Computed values

compound; case; theory; remark; result
cyclo-CH₂CH₂CH₂CHCHCH adsorbed on Ru(101̄1); -; RPBE//rev-vdW-DF2; the same calculation in rev-vdW-DF2 missed its lab check; energy of formation from CH₄(g) and H₂(g) 6.16 eV
N on O's site in amorphous In-Ga-Zn oxide (In:Ga:Zn = 2:1:1); mean over sites, Fermi level at the conduction band minimum, against ½N2 and ½O2; DD-PBE0; "a learned potential made the glass; not checked against measurements, and a related check on crystals missed; a single hole may be bound too weakly"; ΔEf (charge 0) 4.80 eV
an O vacancy near the interface of Al2O3 on GaN(0001); 2.7 Å into the amorphous Al2O3 from interface 1, the Ga face, (0001), of GaN against Al2O3, at a site bonded to 3 Al, Fermi level at the VBM of GaN, against O2 molecules; DFT-r2SCAN; "one site in one model; the carrier is trapped on other atoms nearby; not converged with the cell's size; not checked against measurements"; ΔEf, charge state +1 4.19 eV
interstitial O in a non-crystalline In-Ga-Zn mixed oxide (In:Ga:Zn = 2:1:3 by moles of metal); at a site where it rests at charge 0 as a peroxide ion, with O bonded to Zn at 2.01 Å, Zn at 2.01 Å, Zn at 2.05 Å, and O bonded to Zn at 1.92 Å, In at 2.20 Å, Fermi level at the conduction band minimum, against ½O2; DFT-r2SCAN; "a learned potential made the glass; not checked against measurements, and a related check on crystals missed; a single hole may be bound too weakly; one site in one model"; ΔEf (charge -1) 0.01 eV
N on O's site in amorphous In-Zn oxide (In:Zn = 1:2); mean over sites, Fermi level at the conduction band minimum, against ½N2 and ½O2; DFT-HSE06; "a learned potential made the glass; not checked against measurements, and a related check on crystals missed"; "ΔEf (charge +1) 5.06 eV; ΔEf (charge -1) 4.06 eV"
Cu(dmap) adsorbed on Al-terminated θ-CuAl2(001); dmap: 1-dimethylamino-2-propoxide; RPBE//rev-vdW-DF2; the same calculation in rev-vdW-DF2 missed its lab check; formation energy relative to Cu(s), CH₄(g), H₂O(g), NH₃(g) and H₂(g) 4.87 eV
CH₂ adsorbed on the Co/Si termination of CoSi(100); -; r²SCAN+rVV10//rev-vdW-DF2; "the same calculation in rev-vdW-DF2 missed its lab check; the slab's lower magnetic state isn't used"; energy of formation from CH₄(g) and H₂(g) 0.89 eV
SiH2I adsorbed on Si-terminated C54-TiSi2(111); -; RPBE//rev-vdW-DF2; the same calculation in rev-vdW-DF2 missed its lab check; formation energy (gas-phase references: SiH₄, HI, H₂) -0.79 eV
Ru(CO)2 adsorbed on Al-terminated RuAl(100); -; r²SCAN+rVV10//rev-vdW-DF2; the same calculation in rev-vdW-DF2 missed its lab check; formation energy taking Ru(s), CH₄(g), H₂O(g) and H₂(g) as the reference states 3.11 eV
CH₃CCH₂* on the Ni-terminated δ-Ni₂Si(100) surface (axes b < a < c); -; r²SCAN+rVV10//rev-vdW-DF2; the same calculation in rev-vdW-DF2 missed its lab check; energy of formation from CH₄(g) and H₂(g) 2.52 eV
fluorine-on-oxygen substitutional defect in InGaZnO₄ (amorphous); original site bonds O–Ga 1.81 Å, O–Zn 2.00 Å, O–In 2.10 Å, EF = E_CBM, chemical potentials from ½F₂ and ½O₂; HSE06 (relaxed in HSE06); "a learned potential made the glass; not checked against measurements; one site in one model"; ΔEf (charge +1) -0.78 eV
CH₃C(C)OH adsorbed on the Ir(111) surface; -; RPBE//rev-vdW-DF2; the same calculation in rev-vdW-DF2 missed its lab check; formation energy (gas-phase references: CH₄, H₂O, H₂) 3.39 eV